Calculated properties

Calculations on Ca5P8 (C2/m) (+1% biaxial strain in the (001) plane) with DSH yield a theoretical smallest direct gap of 2.044 eV.
Calculations on orthorhombic cesium sodium hafnium sulfide Cs₂Na₂HfS₄ (C222, orthorhombic) with r2SCANh yield a theoretical smallest direct gap of 4.292 eV.
With LDA, we obtain for CsCl-type BaS (external pressure of 6 GPa) a theoretical smallest direct gap of 1.185 eV. Experimentally, BaS (NaCl structure, Fm-3m) at ambient pressure has a smallest direct gap of 3.94 eV (2 K, at X).
With HSE, we obtain for a sheet of W2S3Te a theoretical smallest direct gap of 2.150 eV.
With HSE, we obtain for orthorhombic ordered MgAs₀.₅Sb₁.₅ (Cmc2₁, orthorhombic) a theoretical smallest direct gap of 0.722 eV.
Calculations on monoclinic C₄H₇BrINS₂ (Cc, monoclinic) ([100] axis strained uniaxially by -1.5%) with M08-HX yield a theoretical smallest direct gap of 5.973 eV.
Calculations on orthorhombic rubidium aluminum sulfide RbAlS₂ (Immm, orthorhombic) with r2SCAN0 yield a theoretical smallest direct gap of 5.032 eV and a median energy of the optical transitions of 9.258 eV.
With rev-vdW-DF2, we obtain for trigonal PbAs₄Se₇ (P3̄m1, trigonal) a theoretical smallest direct gap of 0.150 eV.
Calculations on Ca2GeO4 (Ama2) with DD-RSH-CAM yield a theoretical smallest direct gap of 6.895 eV.
With HSE, we obtain for CsKAu2Cl8 (C2) a theoretical smallest direct gap of 3.399 eV.
Calculations on triclinic Ag₄CdHgSn₂S₄Se₄ (P1, triclinic) (external pressure of 2 GPa) with HSE yield a theoretical smallest direct gap of 0.931 eV.
Calculations on triclinic C₆H₁₂N₂S₄ (P1̄, triclinic) with MN15 yield a theoretical smallest direct gap of 3.282 eV and a median energy of the optical transitions of 9.590 eV.
With HSE, we obtain for orthorhombic cesium magnesium cadmium arsenide CsMg₂Cd₂As₃ (Pmmm, orthorhombic) (cell parameters taken from CsMg₂Zn₂As₃) a theoretical smallest direct gap of 1.141 eV.
Calculations on Cu2SiS2Se (Imm2) with B1WC (remark: doubtful) yield a theoretical smallest direct gap of 1.380 eV.
With HSE, we obtain for orthorhombic NaH₆PO₆ (P2₁2₁2₁, orthorhombic) (external pressure of 5 GPa) a theoretical smallest direct gap of 7.817 eV.
With HSE, we obtain for rhombohedral strontium zirconium nitride SrZrN₂ (R3̄m, rhombohedral) a theoretical smallest direct gap of 1.739 eV.